Crystal, Symmetry, Method, Result
MgNp3O12Tl2, C2/m, r2SCAN shifted to the HSE06 gap, refractive index at 589 nm for light polarized at 9° to a 2.08; 589 nm index of refraction with vibration direction nearly normal to (001) 2.20; refractive index along the b axis at 589 nm 2.21
Al3CoSc3Sn2, P-62m, DFT (r2SCAN), unscreened Drude ħω_p 3.04 eV; unscreened plasma energy (minimum over polarisation directions) 2.89 eV; lowest plasmon excitation energy 15.11 eV; solar absorptivity of the opaque material 50 %; visible light transmittance of a 10 nm film 21 %; spectral extent of optical hyperbolicity 0.00 eV
Ca4Na3O15P3Te, P63, DFT (r2SCAN), n(P 3p) per atom summed over filled states 1.1; occupied P 3p band center relative to the valence band maximum -4.71 eV; n(Te 5s) per atom summed over filled states 1.3; occupied Te 5s band center relative to the valence band maximum -7.26 eV; n(Te 5p) per atom summed over filled states 1.9; occupied Te 5p band center relative to the valence band maximum -3.32 eV
GeRu2SiY, I4mm, DFT (r2SCAN), elastic tensor component C11 264 GPa; elastic tensor component C12 117 GPa; elastic tensor component C13 98.6 GPa; elastic tensor component C33 226 GPa; elastic tensor component C44 68.8 GPa; elastic tensor component C66 110 GPa
Sr2LaSbO6, P21/c, DFT (r2SCAN), strontium electric field gradient (Vzz) -5.29 ×10²¹ V/m²; EFG asymmetry parameter η at the Sr site 0.13; absolute value of the nuclear quadrupole coupling constant of strontium 39.0 MHz; highest nuclear quadrupole resonance frequency of strontium 6.49 MHz; lanthanum electric field gradient (Vzz) 4.06 ×10²¹ V/m²; EFG asymmetry parameter η at the La site 0.63
Al3FeO8Zn2, R-3m, r2SCAN+U, maximum sphere-projected spin moment 4.00 μ_B
ScHf3Mo8, R3m, DFT (r2SCAN), electronic density of states at the Fermi level N(EF) 0.54 per eV per atom
C2Nb2Ta, Immm, DFT (r2SCAN), average Bader charge of Ta 1.24 e; average Bader charge of Nb 1.35 e; average Bader charge of C -1.96 e
BaCd2Pt, Cmcm, DFT (r2SCAN), absorption cross section per unit volume of a small sphere in water from 400 to 700 nm 22 μm²/μm³; absorption cross section per unit volume of a small sphere in water from 700 to 1350 nm 6.8 μm²/μm³
CuNiZn2, Pmmn, DFT (r2SCAN), unscreened Drude ħω_p 7.14 eV; unscreened plasma energy (minimum over polarisation directions) 5.99 eV; lowest plasmon excitation energy 12.80 eV; localized surface plasmon resonance quality factor −ε1/ε2 at 633 nm 0.54; solar absorptivity of the opaque material 31 %; visible light transmittance of a 10 nm film 33 %
MnO16P4Sb3, Pm, r2SCAN+U, degree of spin polarization of the current 82 %
LaPRu2Si, I4mm, DFT (r2SCAN), n(La 5d) per atom summed over filled states 2.1; occupied La 5d band centre relative to EF -3.02 eV; n(La 4f) per atom summed over filled states 0.2; occupied La 4f band centre relative to EF -2.19 eV; n(Ru 4d) per atom summed over filled states 7.5; occupied Ru 4d band centre relative to EF -2.88 eV